First-principles data

crystal & symmetry & case & method & specific surface energy [J/m²] \\
\hline
HfTi6Sn4 & R-3m & (10-11) surface, 4.8 Å film & DFT (PBEsol) & 1.64 \\